{"formula": "molybdenite (MoS2)", "sg": "P63/mmc", "case": "defect pair of a H interstitial defect and a substitutional Re impurity at the Mo site, 2H structure with measured lattice constants, Cs-symmetric defect in charge state 0", "xc": "DFT-r2SCAN", "d(H–S) at the defect [Å]": 1.393, "total magnetic moment (spin contribution) [Bohr magnetons]": 0}
{"formula": "zinc-blende ZnS", "sg": "F-43m", "case": "vacancy of Zn next to interstitial H, charge -1, C3v symmetry", "xc": "HSE06 at r2SCAN's lattice", "H–S bond length at the defect (64-site supercell, single k-point) [Å]": 1.357}